| crystal | symmetry | case | functional | remark | result |
|---|---|---|---|---|---|
| divanadium pentoxide | Cc | neutral H$_\text{i}$, 28-atom cell | TASK | - | net magnetic moment of the simulation cell (spin only) 1 μB; maximum site-projected spin moment 0.554 μB |
| tetragonal zircon bismuth vanadium tetraoxide | - | Re$_\text{V}$, 1 in 6 | DFT-r2SCAN | - | net magnetic moment of the simulation cell (spin only) 2 μB |
| LaBi$_3$Fe$_4$O$_{12}$ | Pm | neutral Va$_\text{Bi}$ (site 3 of 3), 40-atom cell | SOGGA | doubtful: the moment doesn't fit the electron count, so bands are partly filled on this k-mesh | net magnetic moment of the simulation cell (spin only) 29.83 μB; maximum site-projected spin moment 3.234 μB |
| W$_2$S$_3$Te | P2/m | neutral Te$_\text{W}$ (next to 5 S and 1 Te), 24-atom cell | HSE06+D3(BJ) | doubtful | net magnetic moment of the simulation cell (spin only) 0.500 μB; maximum site-projected spin moment 0.138 μB |
| Li$_6$CoO$_4$ | P4$_2$/nmc | Zn$_\text{Li}$ (site 2 of 2), 1 in 24 | DFT-r2SCAN | - | net magnetic moment of the simulation cell (spin only) 11 μB; maximum site-projected spin moment 2.469 μB |
| BaSrZnWO6 | F-43m | neutral Ba vacancy, 40-atom cell | r2SCAN+rVV10 | - | net magnetic moment of the simulation cell (spin only) 1.999 μB; maximum site-projected spin moment 0.112 μB |
| Ag$_2$HgSnS$_2$Te$_2$ | C2 | Tl$_\text{Hg}$, 1 in 4 | DFT-PBEsol | doubtful | net magnetic moment of the simulation cell (spin only) 0.282 μB; maximum site-projected spin moment 0.036 μB |
| Mg$_3$Cd$_3$Se$_4$Te$_2$ | P3m1 | Bi$_\text{Se}$ (site 1 of 4), 1 in 16 | DFT-r2SCAN | doubtful: the moment doesn't fit the electron count, so bands are partly filled on this k-mesh | net magnetic moment of the simulation cell (spin only) 0.778 μB; maximum site-projected spin moment 0.237 μB |
| K$_2$Cu$_3$Ge$_5$O$_{14}$ | P$\bar{1}$ | Pb$_\text{Ge}$ (site 3 of 3), 1 in 5 | DFT-PBEsol | - | net magnetic moment of the simulation cell (spin only) 3 μB; maximum site-projected spin moment 0.605 μB |
| MgPb$_2$S$_2$Se | P3m1 | Cl$_\text{Se}$, 1 in 4 | DFT-HSE06 | doubtful | net magnetic moment of the simulation cell (spin only) 0.250 μB; maximum site-projected spin moment 0.012 μB |
| TeO2 | Ima2 | N substituting for O (site 2 of 3), 1 in 32 | MS1 | - | net magnetic moment of the simulation cell (spin only) 1.007 μB; maximum site-projected spin moment 0.193 μB |
| wurtzite-stannite Cu$_2$HgSiS$_4$ | - | Cr$_\text{Hg}$, 1 in 4 | DFT-r2SCAN | - | net magnetic moment of the simulation cell (spin only) 4 μB; maximum site-projected spin moment 3.539 μB |
| MgSiO3 post-perovskite | Cmcm | Sc substituting for Mg, 1 in 6 | LAK | - | net magnetic moment of the simulation cell (spin only) 1 μB; maximum site-projected spin moment 0.756 μB |
| CrPSe$_4$ | P$\bar{1}$ | neutral Li$_\text{i}$, 36-atom cell | DFT-r2SCAN | - | net magnetic moment of the simulation cell (spin only) 19 μB; maximum site-projected spin moment 3.318 μB |
| LaLuNb$_2$O$_8$ | P2 | neutral Li$_\text{i}$, 24-atom cell | r2SCAN+D3(BJ)-ATM | - | net magnetic moment of the simulation cell (spin only) 1 μB; maximum site-projected spin moment 0.192 μB |
| alpha-cristobalite silicon(IV) oxide | - | Nb$_\text{Si}$, 6.25% Nb | r2SCAN+D3(BJ) | - | net magnetic moment of the simulation cell (spin only) 1 μB; maximum site-projected spin moment 0.512 μB |
| W$_3$MoCrN$_5$ | P3m1 | Bi$_\text{Mo}$, 1 in 4 | DFT-HSE06 | - | net magnetic moment of the simulation cell (spin only) 8.922 μB; maximum site-projected spin moment 2.517 μB |
| WMo$_3$Se$_6$Te$_2$ | Pmm2 | Sb$_\text{Te}$, 1 in 4 | OFR2 | doubtful: the moment doesn't fit the electron count, so bands are partly filled on this k-mesh | net magnetic moment of the simulation cell (spin only) 0.873 μB; maximum site-projected spin moment 0.137 μB |
| Al$_4$PAs$_3$ | R3m | neutral Va$_\text{Al}$ (site 1 of 4), 32-atom cell | rSCAN | doubtful | net magnetic moment of the simulation cell (spin only) 1.089 μB |
| triclinic La$_2$W$_2$O$_9$ | - | Sc$_\text{W}$ (5-fold site), 1 in 4 | optB86b-vdW | - | net magnetic moment of the simulation cell (spin only) 3.001 μB; maximum site-projected spin moment 0.579 μB |
| Y$_7$RuI$_{12}$ | R$\bar{3}$ | Br$_\text{I}$ (site 1 of 2), 1 in 24 | DFT-r2SCAN | doubtful: two programs disagree under PBEsol | net magnetic moment of the simulation cell (spin only) 1.996 μB |
| Zn$_3$AsCl$_3$ | Pm | neutral As$_\text{Cl}$ (site 3 of 3), 28-atom cell | r2SCAN+rVV10 | doubtful: the moment doesn't fit the electron count, so bands are partly filled on this k-mesh | net magnetic moment of the simulation cell (spin only) 1.778 μB; maximum site-projected spin moment 0.505 μB |
| cinnabar mercury(II) telluride | - | Mo$_\text{Hg}$, 1 in 12 | DFT-r2SCAN | doubtful: the moment doesn't fit the electron count, so bands are partly filled on this k-mesh | net magnetic moment of the simulation cell (spin only) 2.231 μB; maximum site-projected spin moment 2.131 μB |
| wolframite indium orthotantalate | - | Pt$_\text{In}$, 12.5% Pt | r2SCAN+D3(BJ)-ATM | - | net magnetic moment of the simulation cell (spin only) 1 μB; maximum site-projected spin moment 0.572 μB |